Formula; Space group; Theory; Result
VAsO4; P21/c; r2SCAN; on-site magnetic moment m_V 1.44 μ_B
RbKTe2; P-62m; r2SCAN+rVV10; "shear modulus μ 6.9 GPa; tensile modulus 18.0 GPa; Poisson ratio 0.30; ρ 3.55 g/cc; bulk modulus −V(∂P/∂V) 14.9 GPa; universal elastic anisotropy (A_U) 0.25"